Compound; Symmetry; System; Theory; Remark; Result
ZrGeO3(0001); R-3, No. 148; -; r2SCAN+rVV10; -; γ_surf 0.13 J m-2
AlB2-type zirconium diboride; -; native boron interstitial; r2SCAN; with the framework broken; E_b of one added B atom -5.37 eV
MgCd4Te5; I-4; -; HSE06; -; computed bandgap energy 1.93 eV
ZnNiGeO4; P4122; (112) surface; r2SCAN; -; γ_surf 1.54 J m-2
CuAsTe(011); Pnma, No. 62; -; RPBE; -; "RPBE adsorption energy of H -0.05 eV; *OOH adsorption energy ΔE from RPBE 3.63 eV; ΔE_H* − ΔE_OOH* from RPBE -3.68 eV"
wurtzite gallium(III) nitride; -; -; the study of doping limits (r2SCAN, against HSE06's band edges); -; "depth of the n-type pinning level below the bottom of the conduction band -1.20 eV; p-type pinning energy relative to the VBM 0.14 eV"
AgCuGa2O4; P-6m2, No. 187; -; derived from HSE06, and from the study of doping limits (r2SCAN, against HSE06's band edges); -; Fermi energy range ΔE_F between the two doping limits 2.20 eV
CdIn16Ge7Te32(100); I-4, No. 82; -; PBEsol; perhaps lowered by a distortion; γ_surf 0.29 J m-2
Pd3Ag; I4/mmm; (114) surface; r2SCAN; on (114), S next to Pd, H to Ag and Pd; DFT-r2SCAN energy of side-by-side H2S dissociation products -1.42 eV
SbAsSe3; Pnma, No. 62; -; r2SCAN+rVV10; -; "shear elastic modulus 12 GPa; elastic modulus 31 GPa"
lead zirconium oxide; Amm2, No. 38; -; G0W0 from r2SCAN (with r2SCAN's spin-orbit coupling added); -; "computed E_g^dir (G0W0+SOC) 4.00 eV; computed ΔE_g (direct minus fundamental, SOC-corrected G0W0) 0.28 eV"
Ti7VO16; Immm; -; r2SCANh; -; average volume per atom 10.2 Å^3/atom
moganite (SiO2); C2/c; Bi on Si's site; r2SCAN, against HSE06's band edges; -; "defect acceptor level above the valence band edge 3.95 eV; trap depth of the deepest defect level, relative to the nearest band edge 3.82 eV; photon energy ħω_max at the maximum of the defect emission band 2.69 eV; classical carrier capture barrier ΔE_b 1.61 eV"
V5P3N; P6_3/mcm, No. 193; -; r2SCAN; -; E_form -0.93 eV atom⁻¹
monoclinic zinc molybdate; -; -; r2SCAN+U+rVV10; -; bulk modulus B_0 159 GPa
Hf6Os7Al16(111); Fm-3m, No. 225; -; r2SCAN; on the Hf side of (111), next to Hf; "dissociation barrier of adsorbed CH4 (r2SCAN) 0.65 eV; activation barrier E_a for dissociative adsorption of CH4(g) calculated with the r2SCAN functional 0.424 eV; transition-state energy E_TS for dissociative adsorption of CH4 (r²SCAN) 0.42 eV"